First-principles data

## orthorhombic ReOs6Ir (No. 25)
r2SCAN results
compression modulus: 422 GPa